Computed values

r2SCAN+D3 gives H3P2OBr3 [Cm] a net magnetic moment of 0.00 μB/atom.
r2SCAN+D4 predicts that V2Pt3 [I4/mmm] has a net magnetic moment of 0.00 μB/atom.
DFT (r2SCAN) gives TiPN3 [C2/c] a net magnetic moment of 0.00 μB/atom.
DFT-PBE gives CeSmRh4In2 [R-3m] (remark: 4f moments left out) a net magnetic moment of 0.00 μB/atom.
r2SCAN+U+rVV10 gives MoCl2 [C2/m] a net magnetic moment of 0.00 μB/atom.
DFT (LDA) gives TlP6Cl [Pc] a net magnetic moment of 0.00 μB/atom.
r2SCAN+rVV10 gives LaYCrN4 [P21] a net magnetic moment of 0.00 μB/atom.
DFT (r2SCAN) gives ThIr2B2 [P6222] a net magnetic moment of 0.00 μB/atom.
DFT (r2SCAN) gives VTeSe [P3m1] (remark: the magnetic order is undecided) a net magnetic moment of 0.42 μB/atom.
DFT-PBE gives NaCaP [F-43m] a net magnetic moment of 0.00 μB/atom.
DFT (r2SCAN) gives NiFeSiO4 [Imma] a net magnetic moment of 0.86 μB/atom.
DFT-PBE gives WOs [Cmcm] a net magnetic moment of 0.00 μB/atom.